* Cu2ZnSiS4 (Pmn2_1), +3% uniaxial strain parallel to [010]: DFT (r2SCAN) average electron effective mass 0.24 m_0
* delta-GaSe (P63mc), +3% shear strain between [1-100] and [11-20]: r²SCAN+D3(BJ) average electron effective mass 0.36 m_0 [experimental value: unstrained GaSe (phase not stated): electron mass = 1.6 m_e (along c)]
* H6SeSBr2 (R3m), (0001)-plane biaxial strain: +0.5%: r²SCAN+D3(BJ) (remark: doubtful: it relaxed to a cell whose proportions differ from the given one's by over 8%) average electron effective mass 0.53 m_0
* GaAsAl4N2P4 (Cm): DFT (PBEsol) average electron effective mass 0.39 m_0
* In2Ga4SeS5 (Cm), +1.8% shear strain between [010] and [100]: PBEsol+D3(BJ) average electron effective mass 0.17 m_0
* C4H5ClN2O4 (P2_1/c), under 6 GPa pressure: HSE06+D3 average electron effective mass 2.04 m_0
* C4H8N10O8 (P-1), under 3 GPa pressure: r²SCAN+D4 (remark: doubtful) average electron effective mass 4.02 m_0
* KTaO3 (Pm-3m), (110)-plane biaxial strain: +1%, cell clamped out of plane: DFT (r2SCAN) average electron effective mass 0.42 m_0 [experimental value: unstrained KTaO3 (perovskite, Pm-3m): electron mass = 0.69 m_e]
* Kr (P63/mmc): vdW-DF3-opt2 average electron effective mass 0.45 m_0 [experimental value: Kr (solid, Fm-3m): electron mass = 0.5 m_e (from Wannier series of methyl iodide impurity, impurity absorption spectra)]
* C18H12N4 (P-1), under 1 GPa pressure: rVV10 average electron effective mass 0.97 m_0
* SrAsP (Pna2_1): WC average electron effective mass 0.73 m_0
* Li2PbNb2O7 (I4/mmm): DFT (r2SCAN) average electron effective mass 0.47 m_0
* MgCN2 (P63/mmc): DFT (PBEsol) average electron effective mass 0.74 m_0
* hexagonal SrNiO3 (P63/mmc), +0.8% biaxial strain in the (11-20) plane: hybrid DFT (HSE06) (remark: doubtful) average electron effective mass 1.28 m_0
* AgLi2AcBi2 (P-3m1): DFT (r2SCAN) average electron effective mass 0.26 m_0
* 2H-WSe2 (P6_3/mmc): DFT (r2SCAN) average electron effective mass 0.51 m_0